cubic dicobalt silicide (Fm-3m, cubic) by DFT (PBEsol) → formation enthalpy -0.20 eV per atom [experimental value: Co2Si (Pnma): formation enthalpy = -27.6 kcal/mol, or -0.399 eV/atom (298 K, listed as formation energy)]
monoclinic CaMg2In2N4 (Cm, monoclinic) by r2SCAN+D3(BJ) (remark: doubtful: it includes the strain energy of another functional's geometry) → formation enthalpy -0.59 eV per atom
rhombohedral In2Ga5Sb7 (R3m, rhombohedral) by TM (remark: doubtful: it includes the strain energy of another functional's geometry) → formation enthalpy -0.05 eV per atom
tetragonal ZnAc2O4 (I4/mmm, tetragonal) by MACE-MPA-0 (machine-learned potential) → formation enthalpy -2.87 eV per atom
stannite-type Cu2ZnSiTe4 by DFT (PBEsol) → formation enthalpy -0.13 eV per atom
monoclinic Ba2SrIn2As2P2 (Cm, monoclinic) by HSE06 hybrid DFT → formation enthalpy -0.95 eV per atom
normal spinel Mg2TiO4 (Fd-3m) by DFT (PBEsol) → formation enthalpy -3.00 eV per atom [experimental value: formation enthalpy = -2164 kJ/mol (298 K)]
tetragonal Cu2AlBSe4 (I-4, tetragonal) by r2SCAN+SOC → formation enthalpy -0.45 eV per atom
tetragonal silver aluminum sulfide (P-4m2, tetragonal) by DFT (PBEsol) → formation enthalpy -0.73 eV per atom
orthorhombic CoNiGeSi (Pmc21, orthorhombic) by DFT (PBEsol) → formation enthalpy -0.46 eV per atom
Y2TeSeH2 (P-6m2) by PET-OMat-S (machine-learned potential) → formation enthalpy -1.31 eV per atom
Ba5Se4Te (Immm) by HSE06 hybrid DFT → formation enthalpy -2.23 eV per atom